Ti6CN (P-31c, trigonal), point defect v_C^{×}, relative to the pure elements, supercell of 48 atoms by r2SCAN -> formation energy 2.18 eV
InAg2Zr(110) surface (P4mm, tetragonal), film thickness 6.8 Å by LDA -> density of states within about 0.2 eV of the Fermi level 0.657 states/eV per atom
RbAgC2 (P4/mmm), Sr substituting for Rb, 1 in 8 by MS-PBEl (remark: doubtful: it includes the strain energy of another functional's geometry) -> substitution energy -0.24 eV
Co3CrMg2S8 (R-3m, rhombohedral) by Hartree-Fock (remark: not the ground state) -> largest spin moment on one atom 3.040 μB
Ga2In2BAs5(100) surface (I-4m2, tetragonal), film thickness 7.9 Å by LDA -> ionization potential 4.70 eV
Ga3ZnZr2 (R-3m, rhombohedral), point defect O_i^{×}, simulation box of 24 atoms by HSEsol+SOC -> density of states within about 0.4 eV of the Fermi level 0.323 states/eV per atom
Mo4S5Se3 (P3m1) by r2SCAN -> calculated gap between filled and empty levels 0.044 eV
AlInSrTe4, (100) surface slab, thickness: approx. 12 Å, indexing: ordered cell by optB88-vdW -> ionization potential 5.56 eV
Al2Ga3N2Sb2P (Cm, monoclinic) by PBEsol -> formation energy -0.22 eV per atom
GaCdSbTe (R3m, rhombohedral) by r2SCAN+D3(BJ) -> calculated band gap 0.24 eV
Zr2Sn (I4/mcm), (101) surface, 6.6 Å film by optB88-vdW -> density of states within about 0.2 eV of the Fermi level 1.208 states/eV per atom
BaSiSe3 (C2/m, monoclinic), point defect As_Se (3-fold site), 4.17% As doping by HSE06 -> calculated gap between filled and empty levels 1.487 eV, net spin moment of the cell 1 μB, largest spin moment on one atom 0.373 μB
AlCrZnS4 (Imma, orthorhombic), point defect Al_Zn^{×}, simulation box of 28 atoms by PBEsol+DMFT -> largest lasting moment of a d shell in the paramagnet 3.443 μB, largest instantaneous moment of a d shell 3.613 μB
CuAu-type IrNb by PBEsol -> density of states within about 0.4 eV of the Fermi level 0.842 states/eV per atom
TiDyGe, (001) surface slab, around 8 angstroms thick, outermost dysprosium swapped out for scandium by LDA (VWN) -> net magnetic moment 0.00 μB per atom
PtPdTa6 (Pm-3, cubic) by SCAN (remark: doubtful: the average over energy may be far from the value at the Fermi level itself, and can even change the other way) -> density of states within about 0.4 eV of the Fermi level 0.902 states/eV per atom